With RPBE, we obtain for ZnAl (0001) (R-3m) an adsorption energy of H by RPBE of 0.55 eV, an adsorption energy of O by RPBE of 0.32 eV and an adsorption energy of H less that of O by RPBE of 0.22 eV.